Simulation summary

Crystal	Space group	Theory	D(E) averaged from about 0.2 eV below to about 0.2 eV above E_F [states/eV per atom]	DOS spin polarization near E_F [%]	Maximum local spin moment [μB]
tetragonal Fe2CrCSn	P4/mmm	mBEEF	0.668	-30.45	2.522